First-principles data

Compound, Functional, Remark, "ρ·λ figure of merit along a (xx, constant mean free path) [×10⁻¹⁶ Ω m²]", ρ_yy λ along b in the constant-mean-free-path approximation [×10⁻¹⁶ Ω m²], Product of resistivity and mean free path (ρλ)_zz at constant λ [×10⁻¹⁶ Ω m²], "ρλ product (constant mean free path), xz [×10⁻¹⁶ Ω m²]", ρλ averaged over directions at constant λ [×10⁻¹⁶ Ω m²]
monoclinic CoGe, PBEsol, not checked against measurements, 28.1, 5.97, 18.7, 0.489, 11.7